DFT results

Calculations on KRuO3 [R-3m] with SevenNet-l3i5 (machine-learned potential) yield an arithmetic mean of the Voigt and Reuss shear moduli of 19.40 GPa, a Young's modulus E in the Hill approximation of 52.91 GPa, a single-crystal elastic constant C11 of 131.8 GPa, a single-crystal elastic constant C12 of 94.30 GPa, a single-crystal elastic constant C13 of 31.04 GPa and a single-crystal elastic constant C33 of 69.77 GPa. Calculations on Fe10CoPd [C2/m] with MACE-MPA-0 (machine-learned potential) yield an arithmetic mean of the Voigt and Reuss shear moduli of 86.63 GPa, a Young's modulus E in the Hill approximation of 226.1 GPa, a frequency of the highest optical mode at Γ in the computed cell of 282.8 cm-1, an alloy formation enthalpy from the Cmmm parent compounds Fe5Co and Fe5Pd of 15.06 meV/atom, a VRH Poisson's ratio of 0.305 and a vL (polycrystal) of 6.134 km s⁻¹. With SevenNet-0+D3(BJ) (machine-learned potential), we obtain for SiSbSe3 [R-3] an arithmetic mean of the Voigt and Reuss shear moduli of 11.97 GPa, a Young's modulus E in the Hill approximation of 30.89 GPa, a single-crystal elastic constant C11 of 57.56 GPa, a single-crystal elastic constant C12 of 23.33 GPa, a single-crystal elastic constant C13 of 11.73 GPa and a single-crystal elastic constant C33 of 29.39 GPa. Calculations on MnFe2CoNi2 [P4mm] with PET-OMat-S (machine-learned potential) yield an arithmetic mean of the Voigt and Reuss shear moduli of 93.28 GPa, a Young's modulus E in the Hill approximation of 227.3 GPa, a single-crystal elastic constant C11 of 296.1 GPa, a single-crystal elastic constant C12 of -6.19 GPa, a single-crystal elastic constant C13 of 100.3 GPa and a single-crystal elastic constant C33 of 235.7 GPa. With SevenNet-0 (machine-learned potential), we obtain for ScTiNi [P-62m] an arithmetic mean of the Voigt and Reuss shear moduli of 14.67 GPa, a Young's modulus E in the Hill approximation of 42.13 GPa, a single-crystal elastic constant C11 of 130.7 GPa, a single-crystal elastic constant C12 of 103.6 GPa, a single-crystal elastic constant C13 of 100.1 GPa and a single-crystal elastic constant C33 of 116.6 GPa. With SevenNet-l3i5 (machine-learned potential), we obtain for Pd4NiCuSn2 [Pmmm] an arithmetic mean of the Voigt and Reuss shear moduli of 39.80 GPa, a Young's modulus E in the Hill approximation of 108.7 GPa and a VRH Poisson's ratio of 0.365. Calculations on Cs3Rb2AuBi2 [R-3m] with PET-OMAD-S (machine-learned potential) yield an arithmetic mean of the Voigt and Reuss shear moduli of 5.66 GPa, a Young's modulus E in the Hill approximation of 14.82 GPa, a single-crystal elastic constant C11 of 24.68 GPa, a single-crystal elastic constant C12 of 10.47 GPa, a single-crystal elastic constant C13 of 3.50 GPa and a single-crystal elastic constant C33 of 31.96 GPa. Calculations on Ag2CuAl2 [R-3m] with EAM (force field) yield an arithmetic mean of the Voigt and Reuss shear moduli of 33.96 GPa, a Young's modulus E in the Hill approximation of 92.16 GPa, a single-crystal elastic constant C11 of 174.8 GPa, a single-crystal elastic constant C12 of 89.91 GPa, a single-crystal elastic constant C13 of 73.43 GPa and a single-crystal elastic constant C33 of 149.3 GPa. Calculations on Nb12BiSb3 [Fm-3] with PET-MAD-S 1.6 (machine-learned potential) yield an arithmetic mean of the Voigt and Reuss shear moduli of 82.43 GPa, a Young's modulus E in the Hill approximation of 209.1 GPa, a frequency of the highest optical mode at Γ in the computed cell of 222.1 cm-1, an alloy formation enthalpy from the Pm-3n parent compounds Nb3Bi and Nb3Sb of -1.357 meV/atom, a VRH Poisson's ratio of 0.268 and a vL (polycrystal) of 5.266 km s⁻¹. Calculations on SrZrPdTe3 [P21/m] with PET-OMAD-S+D3(BJ) (machine-learned potential) yield an arithmetic mean of the Voigt and Reuss shear moduli of 28.15 GPa, a Young's modulus E in the Hill approximation of 72.33 GPa, a VRH Poisson's ratio of 0.285, a vL (polycrystal) of 3.587 km s⁻¹, a S-wave velocity of the polycrystalline material of 1.968 km s⁻¹ and a Debye characteristic temperature from elastic data of 222.1 K. Calculations on chalcopyrite-type zinc germanium phosphide with PET-OMat-S (machine-learned potential) yield an arithmetic mean of the Voigt and Reuss shear moduli of 50.26 GPa, a Young's modulus E in the Hill approximation of 123.0 GPa, a single-crystal elastic constant C11 of 120.1 GPa, a single-crystal elastic constant C12 of 53.05 GPa, a single-crystal elastic constant C13 of 50.39 GPa and a single-crystal elastic constant C33 of 120.9 GPa. Calculations on GeC [P42/mnm] with PET-OMat-S (machine-learned potential) yield an arithmetic mean of the Voigt and Reuss shear moduli of 121.2 GPa, a Young's modulus E in the Hill approximation of 287.6 GPa, a single-crystal elastic constant C11 of 292.6 GPa, a single-crystal elastic constant C12 of 83.56 GPa, a single-crystal elastic constant C13 of 59.06 GPa and a single-crystal elastic constant C33 of 392.4 GPa. With PET-OMat-S (machine-learned potential), we obtain for Fe2Ga8AlIn [I4/m] an arithmetic mean of the Voigt and Reuss shear moduli of 33.93 GPa, a Young's modulus E in the Hill approximation of 88.77 GPa, a frequency of the highest optical mode at Γ in the computed cell of 405.5 cm-1, a VRH Poisson's ratio of 0.308, a vL (polycrystal) of 4.298 km s⁻¹ and a S-wave velocity of the polycrystalline material of 2.263 km s⁻¹. With GFN1-xTB (tight binding), we obtain for ordered AgCl0.5Br0.5 [I-42d] an arithmetic mean of the Voigt and Reuss shear moduli of 5.31 GPa, a Young's modulus E in the Hill approximation of 15.24 GPa, a single-crystal elastic constant C11 of 42.71 GPa, a single-crystal elastic constant C12 of 36.30 GPa, a single-crystal elastic constant C13 of 36.86 GPa and a single-crystal elastic constant C33 of 43.30 GPa. With PET-OMat-S (machine-learned potential), we obtain for Au4Cu3 [I4/mmm] an arithmetic mean of the Voigt and Reuss shear moduli of 21.06 GPa, a Young's modulus E in the Hill approximation of 60.06 GPa, a single-crystal elastic constant C11 of 141.8 GPa, a single-crystal elastic constant C12 of 127.7 GPa, a single-crystal elastic constant C13 of 133.5 GPa and a single-crystal elastic constant C33 of 144.8 GPa. Calculations on V3WCo4Ge4 [Pm] with MACE-MPA-0 (machine-learned potential) yield an arithmetic mean of the Voigt and Reuss shear moduli of 53.55 GPa, a Young's modulus E in the Hill approximation of 147.9 GPa, a frequency of the highest optical mode at Γ in the computed cell of 294.0 cm-1, an alloy formation enthalpy from the Pnma parent compounds VCoGe and WCoGe of 0.020 meV/atom, a VRH Poisson's ratio of 0.381 and a vL (polycrystal) of 5.503 km s⁻¹. With SevenNet-0+D3(BJ) (machine-learned potential), we obtain for Hf2TiS4Se2 [C2/m] an arithmetic mean of the Voigt and Reuss shear moduli of 25.68 GPa, a Young's modulus E in the Hill approximation of 64.23 GPa and a VRH Poisson's ratio of 0.251. Calculations on ordered BaS0.5Te0.5 [Pmmn] with r2SCAN meta-GGA yield an arithmetic mean of the Voigt and Reuss shear moduli of 21.18 GPa, a Young's modulus E in the Hill approximation of 53.30 GPa, a VRH Poisson's ratio of 0.258, a vL (polycrystal) of 3.723 km s⁻¹, a S-wave velocity of the polycrystalline material of 2.125 km s⁻¹ and a Debye characteristic temperature from elastic data of 208.3 K. With PET-OMat-S (machine-learned potential), we obtain for CaIr4Zn8 [I4/mmm] an arithmetic mean of the Voigt and Reuss shear moduli of 55.32 GPa, a Young's modulus E in the Hill approximation of 143.9 GPa, a single-crystal elastic constant C11 of 224.8 GPa, a single-crystal elastic constant C12 of 35.62 GPa, a single-crystal elastic constant C13 of 79.82 GPa and a single-crystal elastic constant C33 of 255.0 GPa. With DFT (PBEsol), we obtain for In2Al3P3Sb2 [R3m] an arithmetic mean of the Voigt and Reuss shear moduli of 28.42 GPa, a Young's modulus E in the Hill approximation of 73.62 GPa, a single-crystal elastic constant C11 of 98.31 GPa, a single-crystal elastic constant C12 of 41.44 GPa, a single-crystal elastic constant C13 of 34.71 GPa and a single-crystal elastic constant C33 of 122.5 GPa. With r2SCAN meta-GGA, we obtain for Cs2CaZn2Se4 [C2/m] an arithmetic mean of the Voigt and Reuss shear moduli of 17.02 GPa, a Young's modulus E in the Hill approximation of 42.35 GPa, a VRH Poisson's ratio of 0.244, a vL (polycrystal) of 3.292 km s⁻¹, a S-wave velocity of the polycrystalline material of 1.914 km s⁻¹ and a Debye characteristic temperature from elastic data of 203.7 K. Calculations on Ge3SSe5 [P31m] with PET-MAD-S 1.6+D3(BJ) (machine-learned potential) yield an arithmetic mean of the Voigt and Reuss shear moduli of 19.53 GPa, a Young's modulus E in the Hill approximation of 51.37 GPa, a single-crystal elastic constant C11 of 115.2 GPa, a single-crystal elastic constant C12 of 54.84 GPa, a single-crystal elastic constant C13 of 13.96 GPa and a single-crystal elastic constant C33 of 59.83 GPa. With EAM (force field), we obtain for Ni3PtAg5 [Imm2] an arithmetic mean of the Voigt and Reuss shear moduli of 41.70 GPa, a Young's modulus E in the Hill approximation of 112.6 GPa, a frequency of the highest optical mode at Γ in the computed cell of 207.2 cm-1, an alloy formation enthalpy from the I4/mmm parent compounds Ni4Ag5 and Pt4Ag5 of 0.641 meV/atom, a VRH Poisson's ratio of 0.350 and a vL (polycrystal) of 4.007 km s⁻¹. Calculations on Zr3Ti3CoSe2 [P-62m] with MACE-MPA-0 (machine-learned potential) yield an arithmetic mean of the Voigt and Reuss shear moduli of 59.16 GPa, a Young's modulus E in the Hill approximation of 156.2 GPa, a single-crystal elastic constant C11 of 193.5 GPa, a single-crystal elastic constant C12 of 99.72 GPa, a single-crystal elastic constant C13 of 122.5 GPa and a single-crystal elastic constant C33 of 248.4 GPa. Calculations on In3Ga4P2As5 [Cm] with MACE-MPA-0 (machine-learned potential) yield an arithmetic mean of the Voigt and Reuss shear moduli of 27.82 GPa, a Young's modulus E in the Hill approximation of 72.45 GPa, a frequency of the highest optical mode at Γ in the computed cell of 332.8 cm-1, a VRH Poisson's ratio of 0.302, an empirical-model Hv of 4.201 GPa and a vL (polycrystal) of 4.448 km s⁻¹. Calculations on NiAg2Al5 [R3m] with PET-OMat-S (machine-learned potential) yield an arithmetic mean of the Voigt and Reuss shear moduli of 34.04 GPa, a Young's modulus E in the Hill approximation of 90.84 GPa, a single-crystal elastic constant C11 of 126.3 GPa, a single-crystal elastic constant C12 of 69.00 GPa, a single-crystal elastic constant C13 of 70.15 GPa and a single-crystal elastic constant C33 of 155.6 GPa. Calculations on lead metastannate [R3c] with DFT (PBEsol) yield an arithmetic mean of the Voigt and Reuss shear moduli of 62.41 GPa, a Young's modulus E in the Hill approximation of 161.5 GPa, a single-crystal elastic constant C11 of 237.2 GPa, a single-crystal elastic constant C12 of 119.3 GPa, a single-crystal elastic constant C13 of 74.69 GPa and a single-crystal elastic constant C33 of 186.7 GPa. Calculations on Ca2PdRh3Ge2P2 [C2] with MACE-MPA-0 (machine-learned potential) yield an arithmetic mean of the Voigt and Reuss shear moduli of 43.58 GPa, a Young's modulus E in the Hill approximation of 112.9 GPa, a frequency of the highest optical mode at Γ in the computed cell of 288.4 cm-1, an alloy formation enthalpy from the I4mm parent compounds CaRh2GeP and CaPd2GeP of 18.28 meV/atom, a VRH Poisson's ratio of 0.296 and a vL (polycrystal) of 4.721 km s⁻¹. With PET-MAD-S 1.6 (machine-learned potential), we obtain for KLiHgF6 [P312] an arithmetic mean of the Voigt and Reuss shear moduli of 11.31 GPa, a Young's modulus E in the Hill approximation of 30.10 GPa, a single-crystal elastic constant C11 of 48.93 GPa, a single-crystal elastic constant C12 of 27.11 GPa, a single-crystal elastic constant C13 of 19.20 GPa and a single-crystal elastic constant C33 of 40.93 GPa. Calculations on HfTiRu [Cmcm] with MACE-MPA-0 (machine-learned potential) yield an arithmetic mean of the Voigt and Reuss shear moduli of 54.13 GPa, a Young's modulus E in the Hill approximation of 145.7 GPa, a frequency of the highest optical mode at Γ in the computed cell of 259.5 cm-1, an alloy formation enthalpy from the I4/mmm parent compounds Hf2Ru and Ti2Ru of 34.13 meV/atom, a VRH Poisson's ratio of 0.345 and a vL (polycrystal) of 4.625 km s⁻¹. With MACE-MPA-0 (machine-learned potential), we obtain for Y4Sb3Bi [I4/mmm] an arithmetic mean of the Voigt and Reuss shear moduli of 34.22 GPa, a Young's modulus E in the Hill approximation of 85.47 GPa, a single-crystal elastic constant C11 of 135.0 GPa, a single-crystal elastic constant C12 of 17.75 GPa, a single-crystal elastic constant C13 of 17.55 GPa and a single-crystal elastic constant C33 of 135.1 GPa. Calculations on Ca4YIn5 [P4/mmm] with SevenNet-l3i5 (machine-learned potential) yield an arithmetic mean of the Voigt and Reuss shear moduli of 12.00 GPa, a Young's modulus E in the Hill approximation of 32.58 GPa, a single-crystal elastic constant C11 of 45.11 GPa, a single-crystal elastic constant C12 of 34.72 GPa, a single-crystal elastic constant C13 of 34.25 GPa and a single-crystal elastic constant C33 of 44.93 GPa.